First-principles data

Crystal; Space group; System; Theory; Remark; Result
monoclinic hafnium dioxide; -; Rh interstitial (Rhᵢ), lowest-energy configuration for each charge state; HSE; "the supercell may bias an open shell's anisotropy; not checked against measurements"; "ε(+2/+1) − E_VBM at ΔV/V = -1.5% (hydrostatic) 2.214 eV; ε(+2/+1) − E_VBM at ΔV/V = +1.5% (hydrostatic) 2.184 eV; thermodynamic transition level ε(+2/+1) relative to the valence band maximum under -2% biaxial strain in the (001) plane 2.409 eV; thermodynamic transition level ε(+2/+1) relative to the valence band maximum under +2% biaxial strain in the (001) plane 2.052 eV; thermodynamic transition level ε(+2/+1) relative to the valence band maximum, uniaxial stress along [100] giving -1% strain 2.291 eV; thermodynamic transition level ε(+2/+1) relative to the valence band maximum, uniaxial stress along [100] giving +1% strain 2.092 eV"
wurtzite AlN; P63mc; C on N's site next to Y on Al's site, in its lowest form at each charge; HSE; "a doubtful electronic state; its two charges lie on unlike sites or axes; not checked against measurements"; "ε(+3/0) − E_VBM at ΔV/V = -1.5% (hydrostatic) 0.639 eV; ε(+3/0) − E_VBM at ΔV/V = +1.5% (hydrostatic) 0.683 eV; thermodynamic transition level ε(+3/0) relative to the valence band maximum under -2% biaxial strain in the (001) plane 0.784 eV; thermodynamic transition level ε(+3/0) relative to the valence band maximum under +2% biaxial strain in the (001) plane 0.550 eV; (+3/0) charge transition level above the VBM at -1% strain under uniaxial stress along [100], most favorable defect orientation 0.704 eV; (+3/0) charge transition level above the VBM at +1% strain under uniaxial stress along [100], most favorable defect orientation 0.651 eV"